DFT results

- Sr16ZrGe15O48 (space group Fm-3m): r2SCAN, harmonic min ω_opt(Γ) (r2SCAN, < 0 if imaginary) 26 cm^-1, maximum Γ-point phonon frequency ω_max (r²SCAN, no non-analytic term correction) 892 cm^-1, lowest cell-doubling phonon frequency (r2SCAN, negative if imaginary) 53 cm^-1, frequency of the leading phonon instability in r²SCAN (negative, 0 if no mode is unstable) 0 cm^-1, ω_max (r2SCAN) 892 cm^-1, avg. phonon freq. (DFT, r2SCAN) 330 cm^-1
- BaAg3Ga2 (space group P6/mmm): r²SCAN compression modulus 59 GPa
- CePd3In2 (space group Pnma), neutral missing Pd atom (V_Pd), Pd-rich: r²SCAN ΔEf 1.20 eV
- Tm3Cu3Sb4 (space group I-43d): r²SCAN atomic volume 21.3 Å³ per atom
- TiNbFe4(11-20) surface (space group P-3m1), slab: large: r²SCAN adsorption energy E_ads of C at the r2SCAN level 0.71 eV, adsorption energy E_ads of O at the r2SCAN level -2.71 eV, E_ads(C) − E_ads(O) (r2SCAN) 3.419 eV
- Mg2MnPd6(301) surface (space group P42/mnm): r²SCAN surface energy σ 1.37 J m⁻²
- Cu5Ge2Se7 (space group C2): HSE06+D3 formation energy per atom -0.29 eV/atom
- Ir2ZrIn (space group I4/mmm): r²SCAN rigidity modulus 97 GPa, Young's modulus (Y) 252 GPa
- Ca4Mg3(3-2-12) surface (space group R-3): r²SCAN WF 3.17 eV
- Sr4V4O11 (space group Pm): r2SCAN, with faces that a learned potential relaxed and DFT didn't E_f (5 nm NP, from slabs relaxed by MLIP, not DFT) -2.837 eV/atom
- Ag16In7GaAl8Se32 (space group I-4): HSEsol calculated band gap 1.56 eV
- Ca3La2Ag3TiF18 (space group P1): r²SCAN formation energy per atom -3.52 eV/atom